Computed values

Compound	Method	Intra-adsorbate C–Si bond length [angstrom]	Length of the longest Si-Cl bond within the adsorbed species [angstrom]
SiCl2(CH3)2/Cu(111) adsorption system	rev-vdW-DF2	1.85	2.11